HSE06 (relaxed in HSE06) predicts that the nitrogen-on-oxygen substitutional defect in InGaZnO4 (amorphous, low density, 5.24 g/cm³) (n-type limit (E_F at the CBM), chemical potentials set by ½N2 and ½O2, original first shell of the O site: Zn at 2.00 Å, In at 2.04 and 2.05 Å) (remark: a learned potential made the glass; not checked against measurements, and a related check on crystals missed; one site in one model) has a formation energy in charge state +1 of 5.06 eV, a formation energy in charge state 0 of 4.47 eV and a formation energy in charge state -1 of 3.61 eV.

HISS gives missing O atom near the interface of amorphous Al2O3 with amorphous In3GaZn2O8 (3.9 Å from interface 1 in a-In3GaZn2O8, coordinated by 1 Ga, 2 In and 1 Zn, E_F at the a-In3GaZn2O8 VBM, chemical potential referenced to O2 molecules) (remark: one site in one model; not converged with the cell's size; not checked against measurements) a defect formation energy in charge state 0 of 3.63 eV.

r2SCAN+rVV10//rev-vdW-DF2 gives SiOC(CH3)(CHC(CH3)(O)) adsorbed on Si-terminated NiSi2(111) (remark: the same calculation in rev-vdW-DF2 missed its lab check) a formation energy referenced to gas-phase CH4, H2O, SiH4 and H2 of 4.25 eV.

optB86b-vdW on r2SCAN geometries predicts that a neutral Si vacancy in cobalt disilicide [Fm-3m, cubic] (remark: not checked against measurements) has a defect formation energy with the Si chemical potential set to bulk Si of 2.21 eV.

r2SCAN+rVV10//rev-vdW-DF2 gives MoCp2 adsorbed on Mo(321) (remark: the same calculation in rev-vdW-DF2 missed its lab check) a formation energy, ΔE_form, using solid Mo, CH4 gas and H2 gas as references of 8.27 eV.

optB88-vdW//rev-vdW-DF2 predicts that SiCl2OC(CH3)(CHC(CH3)(O)) adsorbed on the Si termination of PtSi(011) (unit cell with b < a < c) (remark: the same calculation in rev-vdW-DF2 missed its lab check; some starts fell apart, so it may be short-lived) has a formation energy referenced to gas-phase CH4, H2O, SiH4, HCl and H2 of -0.04 eV.

optB88-vdW//rev-vdW-DF2 predicts that cyclo[C(CHCH3)CCHCHCH] adsorbed on Ru(10-15) (remark: the same calculation in rev-vdW-DF2 missed its lab check) has a formation energy w.r.t. CH4(g) + H2(g) of 5.23 eV.

DD-PBE0 gives fluorine incorporated in place of oxygen in an amorphous oxide of In, Ga and Zn in the atomic ratio 2:1:3 (four-coordinate oxygen site, bonds before substitution 2.10, 2.10 and 2.26 Å to In and 2.17 Å to Zn, ε_F at the CBM, ½F2 and ½O2 as references) (remark: a learned potential made the glass; not checked against measurements; one site in one model) a formation energy in charge state +1 of -1.06 eV and a formation energy in charge state -1 of 0.92 eV.

r2SCAN predicts that interstitial O in a non-crystalline In-Ga-Zn mixed oxide (In:Ga:Zn = 2:3:1 by moles of metal) (at a site where it rests at charge 0 as a peroxide ion, with O bonded to In at 2.13 Å, In at 2.19 Å, and O bonded to Ga at 2.00 Å, Zn at 2.01 Å, Fermi level at the conduction band minimum, against ½O2) (remark: a learned potential made the glass; not checked against measurements, and a related check on crystals missed; one site in one model) has a formation energy in charge state 0 of 0.87 eV and a formation energy in charge state -2 of -0.57 eV.

DD-PBE0 gives interstitial Cl in a non-crystalline In-Ga-Zn mixed oxide (In:Ga:Zn = 2:2:1 by moles of metal) (at a site where it rests at charge -1 as a chloride ion, with Cl bonded to Ga at 2.49 Å, In at 2.67 Å, In at 2.82 Å, In at 2.83 Å, Fermi level at the conduction band minimum, against ½Cl2) (remark: a learned potential made the glass; not checked against measurements; one site in one model) a formation energy in charge state -1 of -1.82 eV.

r2SCAN+rVV10//rev-vdW-DF2 gives the CH3CHCH3 adsorbate on the Co/Si-terminated CoSi(100) facet (remark: the same calculation in rev-vdW-DF2 missed its lab check; the slab's lower magnetic state isn't used) a formation energy w.r.t. CH4(g) + H2(g) of 1.41 eV.

optB88-vdW//rev-vdW-DF2 gives TiCpNCl adsorbed on N/Ti-terminated TiN(100) (remark: the same calculation in rev-vdW-DF2 missed its lab check) a formation energy (reference states: Ti(s), CH4(g), HCl(g), NH3(g), H2(g)) of 1.36 eV.

r2SCAN gives interstitial O near the interfaces of HfO2 over SiO2 on Si(001) (0.8 Å into the Si from interface 1, the upper (001) face of Si against SiO2, bonded to 2 Si at charge 0, Fermi level at the VBM of Si, against O2 molecules) (remark: one site in one model; not converged with the cell's size; not checked against measurements) a defect formation energy in charge state 0 of -4.25 eV.

r2SCAN+rVV10//rev-vdW-DF2 gives Zn(hfac) adsorbed on Ir(111) (hfac: hexafluoroacetylacetonate) (remark: the same calculation in rev-vdW-DF2 missed its lab check) a formation energy (reference states: Zn(s), H2O(g), CH4(g), HF(g), H2(g)) of 7.82 eV.

rev-vdW-DF2 predicts that CCN on the Al-terminated (100) surface of RuAl (remark: this method missed its lab check) has a formation energy (gas-phase references: CH4, NH3, H2) of 3.75 eV.

optB88-vdW//rev-vdW-DF2 predicts that CCHCHC on Si-terminated C54-TiSi2(111) (remark: the same calculation in rev-vdW-DF2 missed its lab check; the surface itself rearranges) has a formation energy w.r.t. CH4(g) + H2(g) of 5.19 eV.

RPBE//rev-vdW-DF2 gives MoO adsorbed on Mo/N-terminated β-Mo2N(001) (remark: the same calculation in rev-vdW-DF2 missed its lab check) a formation energy, ΔE_form, using solid Mo, H2O gas and H2 gas as references of 0.75 eV.

RPBE//rev-vdW-DF2 gives CH3C(CH)OH on Rh(111) (remark: the same calculation in rev-vdW-DF2 missed its lab check) a formation energy (gas-phase references: CH4, H2O, H2) of 3.90 eV.

DD-PBE0 gives interstitial oxygen in amorphous gallium zinc oxide (Ga:Zn = 5:1) (at a site where it rests at charge 0 as a peroxide ion, with O bonded to Zn at 2.05 Å, Ga at 2.11 Å, Ga at 2.34 Å, and O bonded to Ga at 1.83 Å, Fermi level at the conduction band minimum, against ½O2) (remark: a learned potential made the glass; not checked against measurements, and a related check on crystals missed; one site in one model) a formation energy in charge state 0 of 1.15 eV and a formation energy in charge state -2 of -3.16 eV.

optB88-vdW//rev-vdW-DF2 gives Si2 on the Al-terminated (110) surface of Al3Ti (remark: the same calculation in rev-vdW-DF2 missed its lab check) a formation energy w.r.t. SiH4(g) + H2(g) of -0.11 eV.

rev-vdW-DF2 gives SiHCl adsorbed on Sc/Si-terminated ScSi(010) (axes c < a < b) (remark: this method missed its lab check; some starts fell apart, so it may be short-lived) a formation energy (gas-phase references: SiH4, HCl, H2) of -1.65 eV.

HSE06 predicts that interstitial oxygen in amorphous indium zinc oxide (In:Zn = 1:3) (at a site where it rests at charge 0 as a peroxide ion, with O bonded to Zn at 1.98 Å, Zn at 2.04 Å, Zn at 2.42 Å, and O bonded to Zn at 1.98 Å, Zn at 2.04 Å, Fermi level at the conduction band minimum, against ½O2) (remark: a learned potential made the glass; not checked against measurements, and a related check on crystals missed; a single hole may be bound too weakly; one site in one model) has a formation energy in charge state -1 of 1.06 eV.

optB88-vdW//rev-vdW-DF2 gives the PF adsorbate on the Al/Ir-terminated IrAl(110) facet (remark: the same calculation in rev-vdW-DF2 missed its lab check; an adsorbate has partly split) a formation energy (gas-phase references: HF, PH3, H2) of -2.07 eV.

DD-PBE0 gives interstitial O in amorphous In-Ga-Zn oxide (In:Ga:Zn = 2:1:2) (at a site where it rests at charge 0 as a peroxide ion, with O bonded to Zn at 1.94 Å, Zn at 1.95 Å, and O bonded to Ga at 1.90 Å, Zn at 2.10 Å, Fermi level at the conduction band minimum, against ½O2) (remark: a learned potential made the glass; not checked against measurements, and a related check on crystals missed; a single hole may be bound too weakly; one site in one model) a formation energy in charge state -1 of 0.35 eV.

r2SCAN+rVV10//rev-vdW-DF2 predicts that the CH3NCH adsorbate on the Al/Co-terminated CoAl(110) facet (remark: the same calculation in rev-vdW-DF2 missed its lab check; the slab's lower magnetic state isn't used) has a formation energy (gas-phase references: CH4, NH3, H2) of 1.44 eV.

HSE06 gives oxygen vacancy (V_O) in the vicinity of the Si4O5N2/Si(001) interface (in a-Si4O5N2 4.8 Å from interface 2, at a site bound to 2 Si, Fermi energy at the Si valence-band edge, against the isolated O2 molecule) (remark: one site in one model; not checked against measurements) a defect formation energy in charge state 0 of 5.57 eV.

rev-vdW-DF2 gives Mo((CH3)3CN) adsorbed on Mo/Si-terminated tetragonal MoSi2(110) (remark: this method missed its lab check) a formation energy relative to Mo(s), CH4(g), NH3(g) and H2(g) of 3.29 eV.

HISS gives N on O's site in amorphous In-Ga-Zn oxide (In:Ga:Zn = 1:1:4) (at an O site originally bonded to Ga at 1.84 Å, Zn at 1.99 Å, In at 2.18 Å, Zn at 2.25 Å, Fermi level at the conduction band minimum, against ½N2 and ½O2) (remark: a learned potential made the glass; not checked against measurements, and a related check on crystals missed; one site in one model) a formation energy in charge state +1 of 6.75 eV and a formation energy in charge state -1 of 3.49 eV.

r2SCAN+rVV10//rev-vdW-DF2 predicts that ScCl on the Al-precovered (13.8 atoms nm⁻²), Al/Sc-terminated Al3Sc(111) surface (cell cross-section 1.16 nm^2) (remark: the same calculation in rev-vdW-DF2 missed its lab check on clean surfaces) has a formation energy, ΔE_form, using solid Sc, HCl gas and H2 gas as references of -1.98 eV and an adsorption energy relative to that on the clean surface (positive = destabilized) of 0.50 eV.

r2SCAN gives an O vacancy holding two H in amorphous In-Ga-Zn oxide (In:Ga:Zn = 4:1:1) (mean over sites, Fermi level at the conduction band minimum, against ½O2 and ½H2) (remark: a learned potential made the glass; not checked against measurements) a formation energy in charge state +2 of 1.88 eV and a formation energy in charge state 0 of 4.07 eV.

RPBE//rev-vdW-DF2 gives adsorbed CH2C(CH)CH2 on Al-terminated θ-CuAl2(001) (remark: the same calculation in rev-vdW-DF2 missed its lab check; the surface itself rearranges) a formation energy w.r.t. CH4(g) + H2(g) of 4.47 eV.

HISS gives chlorine incorporated in place of oxygen in an amorphous oxide of In, Ga and Zn in the atomic ratio 3:1:1 (O site, d(In–O) = 2.06, 2.06, 2.17 Å in the defect-free cell, E_F = E_CBM, chemical potentials from ½Cl2 and ½O2) (remark: a learned potential made the glass; not checked against measurements; one site in one model; includes a lasting rearrangement of the glass) a formation energy in charge state -1 of 1.90 eV.